Computed values

RPBE//r2SCAN+rVV10 run on Pt(111) with 5.6 Cl per nm² on its terrace, etch step *PtCl + *Cl → PtCl2(g) (the Pt is an adatom, and takes Cl from the terrace), 1.07 nm² cell (remark: not checked against measurements; its electronic state is in doubt; the open-shell product is less sure) finished: E_rxn to the isolated products = 1.52 eV, E_des of the gaseous product = 1.62 eV, E_des of the product from its lowest-energy adsorbed state found = 1.60 eV
CCSD(T)//ωB97X-D3(BJ) run on the gas-phase dissociation InMe2(iPr) → InMe2 + iPr (remark: not checked against measurements) finished: dissociation energy at 0 K = 2.35 eV
HSE run on an interstitial H2 molecule in amorphous In-Zn oxide (In:Zn = 1:5), Fermi level at the conduction band minimum, against H2 gas (remark: a learned potential made the glass; not checked against measurements) finished: SD of ΔEf over void-adjacent sites (q = 0, no H2 dissociation) = 0.05 eV
GGA-PBEsol run on θ-NTa, W_Ta defect (remark: a doubtful electronic state; not checked against measurements) finished: change in defect formation energy at -1.5% volumetric strain under hydrostatic deformation = -54 meV, change in defect formation energy at +1.5% volumetric strain under hydrostatic deformation = 53 meV, strain-induced change in formation energy, (001) biaxial strain of -2% = -110 meV, strain-induced change in formation energy, (001) biaxial strain of +2% = 94 meV, strain-induced shift in formation energy, uniaxial stress along [100], ε = -1% = -15 meV, strain-induced shift in formation energy, uniaxial stress along [100], ε = +1% = 22 meV
r²SCAN run on Al3Sc in Pm-3m, bound S–vacancy pair, with the vacancy on the Al site,, S next to 8 Al and 4 Sc (remark: rough, from a coarse k-mesh) finished: relaxation volume ΔV_rel = 2.4 Å3
transition-state theory on PBE0-D3(BJ) run on gas-phase reaction HfCp(OiPr)3 → HfCpH(OiPr)2 + Me2CO (remark: not checked against measurements; the saddle lies below the separated products) finished: log10(k∞/s⁻¹) at 200 °C = -8.8, log10(k∞/s⁻¹) at 300 °C = -4.9, log10(k∞/s⁻¹) at 400 °C = -2.1
r²SCAN run on amorphous indium gallium zinc oxide with an atomic ratio of In:Ga:Zn = 1:3:2, O atom (bonded to 1 Ga and 2 Zn; 3.20 Å from the defect) at an O vacancy (charge 0; the missing O was bonded to 3 In and 1 Ga; nearest metals Ga at 1.7 Å, In at 2.2 Å, In at 2.5 Å, In at 2.6 Å and Zn at 3.1 Å) (remark: not checked against measurements; a learned potential made the glass; with the core hole its sign may differ) finished: O 1s binding energy shift in the initial-state approximation, relative to the O mean in the pristine film = -0.41 eV, initial-state O 1s core-level shift (CLS) from the same atom's binding energy in the pristine structure = -0.15 eV
ωB97M-V//ωB97X-D3(BJ) run on gaseous BClBr, name: bromochloroboron finished: B 2p component of the MO emptied upon vertical ionization = 32 %, B 2s component of the MO emptied upon vertical ionization = 28 %, Br 4p component of the MO emptied upon vertical ionization = 17 %, Cl 3p component of the MO emptied upon vertical ionization = 14 %, portion of the vertically ionised orbital falling outside the shells occupied in the free atoms = 10 %, root-mean-square (RMS) radius of the orbital from which the electron is removed in vertical ionization = 1.7 Å
LDA run on Pca2₁ HfO2, clamped to the polar phase's (001) plane at 0% biaxial strain, in its own lowest orientation (remark: not checked against measurements) finished: relative energy with respect to the ferroelectric Pca2_1 film = 0.0 meV per formula unit
HSE06 on r2SCAN geometries run on low-density a-InGaZnO4 model with ρ = 5.53 g·cm⁻³, O atom (bonded to 1 In, 1 Ga and 1 Zn at 1.79 to 2.06 Å), defect-free, quenched sample 7 (remark: such values missed their lab check; a learned potential made the glass) finished: nuclear quadrupole coupling constant C_Q of ¹⁷O = 5.50 MHz
r2SCAN-D4//ωB97X-D3(BJ) run on the gas-phase ion-pair formation e⁻ + CHF2CH2 → CHF2⁺ + CH2⁻ + e⁻, parent molecule: 2,2-difluoroethyl radical (remark: not checked against measurements) finished: reaction threshold energy from thermochemistry at 0 K = 12.45 eV
ωB97X-D3(BJ) run on reactant-complex minimum on the gas-phase potential energy surface for the oxidative addition Rh(CH2CHCH2)(CO) + Si2H6 → Rh(CH2CHCH2)(SiH3)2(CO), singlet finished: Si–Si distance (breaking bond) = 2.33 Å, MBO of the breaking Si–Si bond = 0.93, Rh–Si bond length (shorter bond formed by the reaction) = 2.34 Å, MBO of the shorter Rh–Si bond formed by the reaction = 0.69, bond distance d_Rh–Si of the longer bond created by the reaction = 3.35 Å, Mayer BO of the longer Rh-Si bond created by the reaction = 0.06
ωB97M-V//ωB97X-D3(BJ) run on reaction TaO2I⁺(g) → TaOI(g) + O⁺(g) (remark: not checked against measurements; a ground state's spin is unsure) finished: dissociation energy (T = 0 K) = 10.91 eV
HSE run on SiO2 layer on Si(001), Si dangling bond (backed by three Si, a model of the Pb1 centre) near the interface, 0.7 Å into the Si from interface 2 (remark: one site in one model; this method failed its lab check) finished: 0/-1 trap level above the silicon valence band edge = 0.95 eV, Ec − E(0/-1), Si = 0.18 eV, (0/-1) charge transition level above the VBM of amorphous SiO2 = 4.81 eV, (0/-1) charge transition level below the CBM of amorphous SiO2 = 2.66 eV
RPBE//rev-vdW-DF2 run on AlI3 adsorbed on Al/Rh-terminated RhAl(110) precovered with 2.8 Me-amd per nm², 1.77 nm² cell, Me-amd: N,N'-dimethylacetamidinate (remark: the same calculation in rev-vdW-DF2 missed its lab check on clean surfaces; it may split as it lands) finished: Ead (negative = bound) = 0.46 eV
RPBE on r2SCAN geometries run on Ru in P6_3/mmc, Ta_Ru at the unstable stacking fault along the 1/3[-12-10] slip path on (10-10) (remark: not checked against measurements; the reference site may not be converged) finished: segregation energy at the site closest to the fault plane (negative = bound) = -0.504 eV
rev-vdW-DF2//r2SCAN+rVV10 run on SiH2Cl2 on free-standing monolayer MoS2 with 1/16 of the top-layer S atoms removed, coverage 0.72 per nm², intact (remark: not checked against measurements) finished: energy of adsorption, negative when adsorption is favorable = -0.36 eV
r2SCAN+rVV10 run on same-plane pair of adjacent oxygen vacancies in an isolated SnO monolayer (remark: such values missed their lab check) finished: charge-state transition level (+1/0) referenced to the VBM = 1.19 eV, charge-state transition level (+1/0) under the CBM = 2.23 eV, (+1/0) transition level referenced to vacuum = -4.66 eV, charge-state transition level (0/-1) referenced to the VBM = 2.55 eV, charge-state transition level (0/-1) under the CBM = 0.87 eV, (0/-1) transition level referenced to vacuum = -3.31 eV
DD-r2SCAN run on α-GaN, W_Ga defect, net spin 1 μB at charge +2 and 2 μB at charge +1 (remark: such barriers missed their lab check, and real ones can be far lower) finished: ΔEb for electron capture, q = +2 (classical, from potential energy curves along the configuration coordinate) = 0.44 eV, Marcus electron-capture barrier, q = +2 = 0.39 eV, Marcus-theory energy barrier to hole capture, initial charge +1 = 0.73 eV
r2SCAN molecular dynamics run on amorphous SiO2 with 1.4 free OH groups per nm², one impact of a neutral 50 eV Ar atom, incident at 30° from the normal, on a line that passes 1.84 Å from O 1.0 Å below the top and 1.53 Å from O 2.8 Å below the top, slab at 0 K, depths below the host's highest atom, negative above it (remark: the slab is thin for this impact; one trajectory, not a mean; a learned potential made the glass) finished: depth z of the projectile 26.4 fs into the simulation = 2.05 Å, depth z of the projectile 30.8 fs into the simulation = 2.62 Å, depth z of the projectile 48.3 fs into the simulation = 4.85 Å, depth z of the projectile 69.2 fs into the simulation = 6.94 Å, depth z of the projectile 80.6 fs into the simulation = 7.64 Å, depth z of the projectile 93.1 fs into the simulation = 8.23 Å
transition-state theory on CCSD(T)//PBE0-D3(BJ) run on gas-phase reaction MgEt2 + H2O → MgEt(OH) + C2H6 (remark: not checked against measurements; the reactants first form a complex; the barrier from the reactants' complex may be much higher) finished: base-10 logarithm of the per-molecule reaction rate in s⁻¹ at 200 °C and p(co-reactant) = 100 Pa = 6.5, base-10 logarithm of the per-molecule reaction rate in s⁻¹ at 300 °C and p(co-reactant) = 100 Pa = 5.8, base-10 logarithm of the per-molecule reaction rate in s⁻¹ at 400 °C and p(co-reactant) = 100 Pa = 5.4
r2SCAN+rVV10 run on Ag_4/AlN(10-10) (clean surface), lowest flat-lying form finished: shortest Ag-Ag distance in the cluster = 2.63 Å, shortest bond length to surface N = 2.32 Å, Bader charge transfer from the cluster to the support (positive when the cluster loses electrons) = -0.42 e, ms of the cluster (Hirshfeld, net) = 0.0 μ_B, metal–support adhesion energy of the whole cluster, with the free cluster held in its adsorbed shape (positive if bound) = 4.90 eV
r2SCAN ΔSCF run on β-Si3N4 in P63/m, interstitial O next to interstitial O, charge 0, on the N site with 3 Si at 1.73 to 1.74 Å, atom: N with 1 N at 1.25 Å and 1 Si at 1.72 Å, part of the defect (remark: such values missed their lab check; less sure, as charge may have moved towards the hole) finished: ΔEB(N 1s) relative to the perfect-crystal N site average = 1.23 eV, final-state contribution to the N 1s core-level shift relative to the average over N sites in the perfect crystal = -0.84 eV
r2SCAN+rVV10//PBE0-D3(BJ) run on gas-phase reaction Al(N(CH3)2)(C2H5)2 → Al(N(CH3)2)(C2H5) + C2H5 (remark: not checked against measurements) finished: heat of reaction, ΔH, at 298 K = 290.3 kJ mol⁻¹
PBEsol on r2SCAN+rVV10 geometries run on shorted FeCAP made of (001)-oriented Pca21 Hf0.5Zr0.5O2 and V(110) electrodes, 8 cation planes thick, ordered alloy, bcc V strained to fit the film, abrupt single-domain model, polarization counted from cubic fluorite (remark: the same calculation in r2SCAN+rVV10 missed its lab check; includes any change in the interface's bonding) finished: change in electron Schottky barrier height on polarization reversal (P away from minus toward the electrode) = 0.41 eV
LAK run on BCaNi4 in P6/mmm, r2SCAN structure finished: Fermi velocity averaged over the Fermi surface = 3.16 ×10⁵ m/s
r2SCAN+rVV10 run on surface of amorphous Al2O3, initially clean, with HCl adsorbed at an areal density of 9.9 nm⁻², 1.11 nm² cell (remark: a rebuilt layer, which a real surface needn't reach; one patch of a glass that a learned potential made) finished: total number of ruptured back bonds in the cell = 16
r²SCAN run on fcc Rh, diffusion of the Mg_Rh-Vac_Rh complex, path: the lowest for long-range travel (remark: the same calculation in PBEsol missed its lab check) finished: lowest eigenvalue of the saddle-point elastic dipole tensor relative to the orientation-averaged ground state (positive for lattice expansion) = -1.3 eV, middle eigenvalue of ΔP = P_saddle − ⟨P_ground state⟩, with ⟨ ⟩ the average over orientations (positive for lattice expansion) = 2.9 eV, ΔP_max, largest principal elastic dipole of the transition state after subtracting the orientation-averaged ground-state dipole (positive for dilatation of the crystal) = 13.6 eV
r2SCAN ΔSCF on r2SCAN+rVV10 geometries run on clean Si(100)-p(2×2) surface with asymmetric dimers, C atom (in C5H7O; bonded to 2 C, and to Si of the surface) of reacted acetylacetone (enol) (split into C5H7O (on Si) and OH (on Si)), coverage 0.85 per nm² (remark: not checked against measurements; other products may be lower) finished: initial-state part of the C 1s shift (relative to C bonded to O and 2 C in gaseous Hacac, 1.31, 1.38 and 1.49 Å from its heavy neighbours) = -0.07 eV
rev-vdW-DF2 run on Ge_Ni defect 4.2 Å beneath the Al/Ni-terminated (110) surface of NiAl (remark: this method missed its lab check on pure metals) finished: ΔE for host + Ge(s) → host with Ge replacing one Ni + Ni(s, ferromagnetic) = 2.46 eV
ωB97M-V//ωB97X-D3(BJ) run on dissociative ionization of gaseous ZnBr by electron impact to give Zn + Br⁺ + 2 e⁻ (remark: not checked against measurements) finished: reaction threshold energy from thermochemistry at 0 K = 13.26 eV
r²SCAN run on amorphous indium gallium zinc oxide with an atomic ratio of In:Ga:Zn = 1:1:4, Zn atom (bonded to 3 O and 1 H; to 4 O without the defect; 1.77 Å from the defect) at an O vacancy holding one H (charge +1; as H on metal; the missing O was bonded to 4 Zn; nearest metals Zn at 2.0 Å, Zn at 2.0 Å, Zn at 2.0 Å, Zn at 3.0 Å and Zn at 3.4 Å) (remark: not checked against measurements; a learned potential made the glass; without the cell's charged background, about 0.2 eV higher per unit of positive charge; with the core hole its sign may differ) finished: Zn 1s binding energy shift in the initial-state approximation, relative to the Zn mean in the pristine film = 0.73 eV, initial-state Zn 1s core-level shift (CLS) from the same atom's binding energy in the pristine structure = 0.88 eV